Relaxed structures from a DFT study of C at the Σ19 (116)[1-10] symmetric tilt grain boundary in bcc W

They can include metastable forms and reference structures, such as a clean host or a free molecule. Learned potentials proposed many of the starting structures, and made any amorphous part.

A bicrystal and its third vector (CW50), relaxed in r2SCAN:
51
Lattice="4.4816 0 0 0 6.9066 0.0091 -0.0001 0.0348 26.3941" pbc="T T T"
W 3.361 4.717 0.903
W 1.121 0.135 1.126
W 3.361 2.174 1.666
W 1.12 4.351 2.296
W 3.361 6.598 2.742
W 1.12 1.846 3.228
W 3.361 4.011 3.819
W 1.121 6.219 4.277
W 3.361 1.486 4.801
W 1.12 3.666 5.317
W 3.361 5.846 5.835
W 1.12 1.129 6.331
W 3.361 3.304 6.863
W 1.12 5.493 7.366
W 3.361 0.764 7.885
W 1.12 2.957 8.38
W 3.361 5.12 8.926
W 1.12 0.387 9.419
W 3.361 2.625 9.895
W 1.121 4.803 10.502
W 3.361 6.834 10.944
W 1.12 2.29 11.348
W 3.361 1.73 12.69
C 1.121 4.286 12.687
W 3.361 4.361 12.704
W 1.121 6.556 12.685
W 1.121 2.287 14.029
W 3.361 6.832 14.436
W 1.121 4.802 14.872
W 3.361 2.627 15.485
W 1.121 0.387 15.956
W 3.361 5.123 16.454
W 1.121 2.962 16.995
W 3.361 0.769 17.497
W 1.121 5.496 18.005
W 3.361 3.311 18.522
W 1.121 1.132 19.038
W 3.361 5.854 19.547
W 1.121 3.669 20.059
W 3.361 1.492 20.594
W 1.121 6.218 21.086
W 3.361 4.024 21.579
W 1.12 1.851 22.139
W 3.361 6.595 22.636
W 1.121 4.376 23.082
W 3.361 2.207 23.737
W 1.12 0.087 24.178
W 3.361 4.738 24.539
W 1.12 2.501 25.373
W 3.361 0.381 25.927
W 1.12 5.099 25.931
